crystal & symmetry & system & theory & remark & defect formation enthalpy ΔH_f [eV] \\
\hline
La3CuGeSe7 & P63 & neutral Ge-on-Se antisite (site 2 of 3), 24-atom cell, from the pure elements & MACE-MPA-0+D3(BJ) (machine-learned potential) & - & 3.2 \\
epsilon-FeSi & P213, #198 & neutral Si-on-Fe antisite defect, 32-atom cell, Si-rich & r2SCAN+rVV10 & doubtful: it includes the strain energy of another functional's geometry & 1.1 \\
Ti2HfCN2 & Imm2 & neutral Hf vacancy, 30-atom cell, from the pure elements & r²SCAN & - & 4.7 \\
TaTi3Si4 & Pmmm & neutral Ta vacancy, 32-atom cell, from the pure elements & PBE & - & 1.3 \\
Bi6TeSe5 & P3m1, #156 & neutral vacancy on the Se sublattice (site 2 of 5), 36-atom cell, from the pure elements & PET-OMAD-S+D3(BJ) (machine-learned potential) & - & 1.6 \\
SrAu2 & P6/mmm, #191 & neutral vacancy on the Sr sublattice, 36-atom cell, Sr-rich & MACE-MPA-0 (machine-learned potential) & - & 3.2 \\
Si6GeC5 & P31m, #157 & neutral vacancy on the Si sublattice (site 1 of 3), 36-atom cell, from the pure elements & r2SCAN+D3(BJ) & doubtful: it includes the strain energy of another functional's geometry & 3.2 \\
Ba2HfZrO6 & P4/mmm & neutral F interstitial, 30-atom cell, from the pure elements & r²SCAN & doubtful: it includes the strain energy of another functional's geometry & -0.1 \\